Calculated properties

HSE06 hybrid DFT run on alpha-quartz SiO2, C_O-Ge_Si associate, spin-1 center in the 0 charge state, symmetry close to C1 (remark: such values missed their lab check; not corrected for spin contamination) finished: zero-field splitting D (spin-spin part only) = 24155 MHz, size of the zero-field splitting E (spin-spin part only) = 414 MHz
HSE06 hybrid DFT run on 4H-SiC in P63mc, C on Si's site next to a vacancy of Si, 4H polytype, charge -2, spin 1, on the hexagonal site of Si and the quasi-cubic site of Si, about C1 symmetry (remark: such values missed their lab check; not corrected for spin contamination; D's sign means little) finished: zero-field splitting D (spin-spin part only) = 2402 MHz, size of the zero-field splitting E (spin-spin part only) = 793 MHz